Calculated properties

Crystal; Symmetry; Case; Method; Remark; Direction-averaged hole mass m_h (harmonic mean) [m₀]
YBiO2Cl2; P2_1/m, No. 11; 2 + 2 superlattice; DFT-LDA; doubtful; 1.561